First-principles data

Randomly placed Ge atoms on Al sites in Al3Sc in Pm-3m (5.8 defects per 100 lattice sites, i.e. 8% of the Al sublattice) was studied in DFT (PBEsol), where its smallest nearest-neighbour separation between germanium atoms equals 2.91 Å, its minimum Ge–Sc nearest-neighbor distance equals 2.78 Å, its minimum Ge–Al nearest-neighbor distance equals 2.82 Å, its smallest nearest-neighbour separation between scandium atoms equals 3.89 Å, its minimum Sc–Al nearest-neighbor distance equals 2.82 Å and its smallest nearest-neighbour separation between aluminum atoms equals 2.81 Å.
Within rev-vdW-DF2//r²SCAN+rVV10, the ligand transfer F* + SiHCl(CH3)2 → Cl* + SiHF(CH3)2, which hands Cl to a top Hf atom (originally bonded to 5 F and 1 O) on amorphous HfO2 with 6.7 F per nm² (1.19 nm² cell) (remark: not checked against measurements; one patch of a glass that a learned potential made; the surface is metastable, as it has a lower form) is found to have an energy of the most strongly bound state found relative to the separated reactants of -1.08 eV and a reaction energy from the most stable bound state found to the separated products of 0.98 eV.